A neutral Cr vacancy in CrAl in P4/nmm (32-atom cell) was studied in DFT-r2SCAN (remark: doubtful), where its mean outward shift of the defect site's first shell of neighbours equals -0.045 Å and its largest shift of a host atom equals 0.129 Å.
Within DFT-r2SCAN, a neutral As vacancy (site 2 of 2) in La8As4PSe3 in R-3m (32-atom cell) is found to have a mean outward shift of the defect site's first shell of neighbours of 0.028 Å and a largest shift of a host atom of 0.051 Å.
A neutral vanadium-on-Ta antisite defect (site 2 of 2) in Ta4VN5 in P-6m2 (cell size N_atoms = 40) was studied in DFT-r2SCAN, where its mean outward shift of the defect site's first shell of neighbours equals -0.026 Å and its largest shift of a host atom equals 0.046 Å.
Within DFT-r2SCAN, a neutral Ir vacancy in MgIr4NiGa2 in P4/mmm (32-atom cell) is found to have a mean outward shift of the defect site's first shell of neighbours of -0.041 Å and a largest shift of a host atom of 0.141 Å.